DFT results

Q: What does LDA give for Zr6WPt in I4/mmm?
A: The D(E) averaged from about 0.2 eV below to about 0.2 eV above EF is 1.161 states/eV per atom.